DFT results

fully strained (unrelaxed in-plane) epitaxial Re layer on Ag(100), 3 atomic layers / r2SCAN+rVV10 / Φ 4.94 eV / d_min(first layer–Ag_sub) 2.89 Å / Bader partial charge per atom in the first layer 0.08 e / absolute value of the Hirshfeld-projected spin moment per atom, top layer 0.00 μB / ε_d − E_F (top layer) -0.75 eV
a-SiOC (9 at.% C, H-free, Si42C10O64 supercell), reaction Si-O + H2 → Si-H + H-O of one molecule with one Si-O bond, one representative site, d(Si–O) = 1.61 Å, ∠Si–O–Si = 129°, attacked Si bound to 4 O, leaving O to 2 Si / PBE0-D3(BJ) on r2SCAN+rVV10 geometries (remark: barely checked against measurements; the glass is a bond-switching model; probably about 0.2 eV too low, to judge by coupled cluster on molecules; the attacked bond doesn't fully break) / transition-state energy relative to the gas-phase molecule and pristine glass 2.56 eV / activation barrier ΔE‡ referenced to the molecule's most stable precursor state at the bond 2.29 eV
self-trapped holes (a peroxide at charge +2) in amorphous In-Zn oxide (In:Zn = 5:1), on atoms within a few Å of an O site at the top of the valence band, originally bonded to Zn at 1.97 Å, Zn at 1.99 Å, In at 2.11 Å, In at 2.28 Å / HSE06 (relaxed in HSE06) (remark: a learned potential made the glass; not checked against measurements, and a related check on crystals missed; one site in one model) / correlation energy U -0.58 eV
gaseous SiH(NMe2)2, name: bis(dimethylamido)hydridosilicon / ωB97X-D3(BJ) / lowest integrated Hirshfeld spin density on a dimethylamido (NMe2) ligand 0.10 / maximum Hirshfeld spin population (α − β) of one N(CH₃)₂ fragment 0.15
gas-phase ion-pair formation e⁻ + SiMe2(NCO) → SiMe(NCO)⁺ + CH3⁻ + e⁻ / B2GP-PLYP-D3(BJ)//ωB97X-D3(BJ) (remark: not checked against measurements) / thermochemical reaction threshold ΔE(0 K) 10.67 eV
amorphous Ga-Zn oxide (Ga:Zn = 1:5), Zn atom (neighbours O at 1.92, 1.97 and 2.00 Å; nearest metal Zn at 2.91 Å; 2.0 Å from the defect) at an O vacancy (charge +1; the missing O was bonded to 4 Zn; nearest metals Zn at 1.5 Å, Zn at 2.0 Å, Zn at 2.0 Å, Zn at 2.9 Å and Zn at 3.5 Å) / HSE06 on r2SCAN geometries (remark: not checked against measurements; a learned potential made the glass; the isotropic part lacks core polarization; this form is never the stable one in HSE06) / a_iso(⁶⁷Zn) 170 MHz / ⁶⁷Zn hyperfine coupling A_xx (smallest-magnitude principal value) 160 MHz / zinc-67 principal hyperfine parameter A of intermediate magnitude 162 MHz / zinc-67 principal hyperfine parameter A of largest magnitude 188 MHz
pristine Mo(110), reaction Ru(tmm)(CO)3 → C7H5O3Ru* + H* (by C-H scission; Ru(tmm)(CO)3 = tricarbonyl(trimethylenemethane)ruthenium) at a full inhibitor layer of trimethoxy(propyl)silane (bound by Si(nPr)(OMe)3 → SiC5H13O2* + CH2O* + ½ H2; 2.0 per nm²), surface cell area 1.54 nm², p = 10 Pa / transition-state theory on optB88-vdW//r2SCAN+rVV10 (remark: not checked against measurements; an unconfirmed saddle; with estimated vibrations) / activation energy for reaction out of the adsorbed state from the Arrhenius equation at 250 °C 0.84 eV / log10 of the rate constant from the adsorbed state in s⁻¹ at 250 °C 2.5 / log10 of the backward rate constant (s⁻¹) at 250 °C 6.7 / log10 of the reactive sticking coefficient at 250 °C -8.0
bare NiSi(010), in the setting Pnma, whose b is the shortest axis, surface Si atom (bonded to 4 Ni and Si, and to C of the adsorbate; 0.1 Å above the adsorbate-free surface's top heavy atom) beside reacted CF2 (split into CF (on Ni and Si) and F (on Si)), coverage 0.89 per nm² / r2SCAN ΔSCF on r2SCAN+rVV10 geometries (remark: its lab check passed, but had no case like this; the thin slab distorts; the surface is metastable, as it has a lower form; other products may be lower) / Si 2p3/2 binding energy (referenced to the Fermi level, calibrated to one measured line) 99.20 eV / Si 2p3/2 binding energy shift relative to the substrate peak -0.36 eV / initial-state contribution to the Si 2p3/2 core-level shift relative to the substrate peak -0.40 eV / Si 2p3/2 final-state shift vs. the substrate line 0.04 eV
carbon dangling bond with three silicon back bonds near the interface between SiO2 and the polar surfaces of 4H-SiC, 0.8 Å into the 4H-SiC from interface 2, the C face, (000-1), of 4H-SiC against SiO2, total charge +1, reaction: among the atoms of C-H + H on an anion, a step that breaks C-H and C-H and forms H-H / HSE (remark: one path at one site in one model; a more direct path may be much lower; a higher saddle may be missing; this method missed its lab check) / forward reaction barrier 2.98 eV / reverse reaction barrier 0.95 eV
aqueous-phase ligand exchange between [CrO2(OH)2] and H4SiO4 yielding [CrO2(H3SiO4)(OH)] + H2O, ligand, in any protonation state: silicate / ωB97M-V/C-PCM//B3LYP-D4 with no outer waters (remark: not checked against measurements, and ωB97M-V/SMD's mean absolute error on binding constants is 8.1 log units) / log_10 K (25 °C) -0.8
HfO2/SiO2 bilayer on Si(110), Si dangling bond (backed by three Si, a centre of the Pb family) near the interface, 0.9 Å beneath the top (110) surface of Si in contact with SiO2, interface 1 / r²SCAN (remark: one site in one model; one charge is only metastable; the same calculation in HSE06 failed its lab check) / 0/-1 trap level above the silicon valence band edge 1.00 eV
TiSi(210) surface reaction TiBr2* → TiBr* + Br* (Si-terminated slab, cell edges b < c < a) / harmonic transition-state theory on rev-vdW-DF2 (remark: this method missed its lab check on barriers; the saddle has no imaginary mode on a rigid slab) / log10 k_fwd (s⁻¹) at 200 °C 2.0 / log10 k_fwd (s⁻¹) at 300 °C 3.9 / log10 k_fwd (s⁻¹) at 400 °C 5.2 / log10(k_rev/s⁻¹) at 300 °C, per site at unit coverages 12.7
the gas-phase dissociative electron attachment e⁻ + ReO3Cl → ReO3 + Cl⁻ / r2SCAN-D4//ωB97X-D3(BJ) (remark: not checked against measurements) / thermochemical reaction threshold ΔE(0 K) 0.82 eV
fragmentation of adsorbed CH3NH2 into CH3 and NH2 adspecies on Si-terminated TiSi2(111), Strukturbericht C54 / rev-vdW-DF2 (remark: not checked against measurements) / ΔE_rxn (species adsorbed separately) -0.67 eV
gas-phase reaction e + PdOF → PdO + F⁺ + 2e / ωB97M-V//ωB97X-D3(BJ) (remark: not checked against measurements) / thermochemical reaction threshold ΔE(0 K) 21.04 eV
amorphous InGaZnO4 (a-InGaZnO4), In atom (bonded to 6 O; 3.72 Å from the defect) at an O vacancy holding one H (charge +1; as H on metal; the missing O was bonded to 1 In, 1 Ga and 1 Zn; nearest metals Ga at 2.0 Å, Zn at 2.0 Å, In at 2.5 Å, Zn at 3.2 Å and In at 3.4 Å) / LAK on r2SCAN geometries (remark: such values missed their lab check, which had only other elements; a learned potential made the glass) / ¹¹⁵In quadrupole coupling C_Q (eQV_zz/h) 153 MHz
HfZrO4 (Pc), Mn on Hf's site, net spin 4 μB at charge -1 and 5 μB at charge -2 / r2SCAN + one-dimensional multiphonon theory with HSE06 coupling (remark: from an extrapolated curve; such values missed their lab check badly, and real capture can be far faster) / direct MPE electron capture cross section at 300 K (initial charge -1) 8e-19 cm²
surface reaction Al(CH3CH(CH2)CH3)3Cl(ads) → Al(CH3CH(CH2)CH3)2Cl(ads) + CH3CH(CH2)CH3(ads) on NiAl(110) with mixed Al/Ni termination / RPBE//rev-vdW-DF2 (remark: only an estimate, as no saddle converged) / forward activation barrier from the adsorbed reactant 0.29 eV
amorphous indium gallium zinc oxide with an atomic ratio of In:Ga:Zn = 1:3:2, O atom (neighbours Ga at 1.88 Å (which has 3 O), Ga at 1.96 Å (4 O), In at 2.24 Å (6 O), In at 2.43 Å (6 O); 2.19 Å from the defect) at an O vacancy holding one H (charge +1; as H on metal; the missing O was bonded to 2 Ga and 1 Zn; nearest metals Ga at 1.7 Å, Zn at 1.9 Å, Ga at 2.1 Å, Ga at 2.9 Å and In at 3.5 Å) / LAK on r2SCAN geometries (remark: such values missed their lab check; a learned potential made the glass) / C_Q(¹⁷O) 1.93 MHz / electric field gradient asymmetry parameter 0.27
(2×1) Ge(100) with one chlorine atom chemisorbed on each atom of the surface dimers, etch step (*Ge)2(*GeCl)GeCl + H2O(g) → (*Ge)2GeCl(OH) + *GeHCl (H2O breaking the Ge-Ge dimer bond), 1.28 nm² slab model / transition-state theory on HSE06-D3(BJ)//r2SCAN+rVV10 with a ωB97M-V cluster correction (remark: r2SCAN+rVV10 missed its lab check on barriers) / log10 of the elementary-step rate per free surface site in s⁻¹ from the gas at p = 1 Torr and T = 25 °C -13.9 / log10 of the elementary-step rate per free surface site in s⁻¹ from the gas at p = 1 Torr and T = 250 °C -7.2 / log10 of the elementary-step rate per free surface site in s⁻¹ from the gas at p = 1 Torr and T = 600 °C -3.5 / log10 k (k in s⁻¹, reaction from the adsorbed state, 25 °C) -8.9 / log10 k (k in s⁻¹, reaction from the adsorbed state, 250 °C) -0.1 / log10 k (k in s⁻¹, reaction from the adsorbed state, 600 °C) 4.6
phosphorus-doped 2H-MoSe2 (P63/mmc) at a doping concentration of 2.0×10²¹ cm⁻³ (6.25% of Se sites), neutral dopants periodically arranged in the layered bulk, cell fixed to the undoped r2SCAN+rVV10 one, spin-orbit interaction omitted / HSE06 on r2SCAN+rVV10 geometries (remark: not checked against measurements; its carriers are neither clearly free nor bound) / energy of the conduction valley at 0.25 of the way from K to H relative to the band edge (undoped host) 0.171 eV / change on doping in the energy of the conduction valley at 0.25 of the way from K to H relative to the band edge -0.050 eV / depth of the valence valley at K below the valence band edge (undoped host) 0.274 eV
an isolated pair of neutral Ti and Co atoms, lowest electronic state found, relative to the separate atoms / scalar-relativistic ωB97M-V (remark: not checked against measurements) / interaction potential at an internuclear distance of 0.2 Å 10991.1 eV / interaction potential at an internuclear distance of 0.25 Å 6705.4 eV / interaction potential at an internuclear distance of 0.3 Å 4291.1 eV / interaction potential at an internuclear distance of 0.35 Å 2887.6 eV / interaction potential at an internuclear distance of 0.4 Å 2037.7 eV / interaction potential at an internuclear distance of 0.45 Å 1485.9 eV
(0001) surface of β-Si3N4 bearing 6.0 NH2 and 6.0 NH per square nanometer, gain peak (mostly the rock of CH3 bonded to N) in the infrared difference spectrum (after less before, reacting groups only, field normal to the surface, 20 cm-1 line width) of the step N-H* + SiMe2(NMe2)2 → N-SiMe2(NMe2)* + HNMe2, A_cell = 1.5 nm² / r2SCAN+rVV10 (remark: such values missed their lab check in r2SCAN+rVV10; the product may have lower forms) / harmonic vibrational frequency 1293 cm⁻¹
monoclinic HfO2 (P2_1/c, #14), F_O–V_O center, at O sites with 4 Hf neighbors (average 2.20 Å) and 3 Hf neighbors (average 2.08 Å), spin moment 1 μB in the +2 charge state and 0 μB in the +1 charge state, with the +2 charge state in a metastable structure / HISS + one-dimensional multiphonon theory with HSE06 coupling (remark: the pair isn't bound at some charges; other routes probably dominate; such values missed their lab check badly, and real capture can be far faster) / direct MPE electron capture cross section at 300 K (initial charge +2) 6.1e-19 cm²
germanium volume diffusion in crystalline fcc copper / RPBE (remark: the same calculation in r2SCAN missed its lab check) / migration energy of the substitutional germanium–copper vacancy complex 0.68 eV
organosilicate glass (SiCOH) with one methyl group to three Si (modelled as Si30C10O55H30), reaction Si-O + H2 → Si-H + H-O of one molecule with one Si-O bond, at one 1.6 Å bond picked as typical, with the attacked Si bonded to 4 O, and the leaving O to 2 Si at an angle of 164° to the bond / r2SCAN+rVV10 (remark: this method missed its lab check on reaction energies; the glass is a bond-switching model) / ΔE_r with respect to the isolated gas molecule and the empty glass host (exothermic if < 0) 1.29 eV
amorphous indium gallium zinc oxide with an atomic ratio of In:Ga:Zn = 1:1:4, In atom (bonded to 5 O; 2.57 Å from the defect) at interstitial H (charge +1; as a hydroxyl; nearest metals Zn at 2.5 Å, In at 2.6 Å, Ga at 2.7 Å, In at 2.8 Å and Zn at 2.9 Å) / r²SCAN (remark: such values missed their lab check, which had only other elements; a learned potential made the glass) / ¹¹⁵In quadrupole coupling C_Q (eQV_zz/h) -237 MHz / electric field gradient asymmetry parameter 0.07
pristine Ru(0001), 1,3-dimethylimidazol-2-ylidene adsorbed, slab cell with a surface area of 1.01 nm² / r2SCAN+rVV10 / E_ads of the molecule (negative = bound) -3.14 eV
the gas-phase reaction FeCp2 + NH3 → FeCp(NH2) + CpH / CCSD(T)//PBE0-D3(BJ) (remark: not checked against measurements; a large T1 diagnostic; the products need a change of spin; the barrier from the reactants' complex may be much higher) / enthalpy of activation at 298 K (one step, relative to separated reactants) 278.3 kJ mol⁻¹
wet-etch step in which aqueous F⁻ breaks the Sn-O bond of the SnO2 cluster model Sn(OH)3-OSn(OH)3, 1 further explicit water, etchant at 1 mol/L, a path on which the metal first binds the new group / ωB97M-V/SMD//B3LYP-D4 (remark: this method missed its lab check; the metal has fewer neighbors than in many solids, so may react far more easily than its film; the metal may hold too few waters; with so few waters the separated reactants lie too high, so the etchant seems too reactive; ωB97M-V's barriers on metals are below measured ones; forms with a further bridge, which can be much lower, were left out) / ΔG‡ at 25 °C (maximum rise in G from the reactants or any prior minimum) 70.7 kJ mol⁻¹ / log10 of the reaction rate per bond in 1/s from the Eyring equation at 25 °C with 1 M etchant 0.4
amorphous In-Zn oxide (In:Zn = 1:5), In atom (with a share of the trapped electrons; neighbours O at 2.10, 2.14, 2.17 and 2.18 Å; nearest metal Zn at 2.79 Å; 4.47 Å from the defect) at interstitial H (charge -1; as a hydroxyl; nearest metals Zn at 2.3 Å, Zn at 2.3 Å, In at 2.5 Å, Zn at 2.6 Å and Zn at 2.6 Å) / LAK ΔSCF on r2SCAN geometries (remark: not checked against measurements; a learned potential made the glass; it may ionize in a larger cell; metals trap two of the electrons, and in HSE06 such forms are almost never as stable as charge +1; includes a lasting rearrangement of the glass; without the cell's charged background, about 0.2 eV higher per unit of positive charge) / ΔBE(In 3d) relative to the In mean in the defect-free film -0.86 eV
fragmentation [NiS]⁺ → [Ni]⁺ + S (gas phase) / ωB97M-V//ωB97X-D3(BJ) (remark: not checked against measurements) / E_diss at 0 K 2.28 eV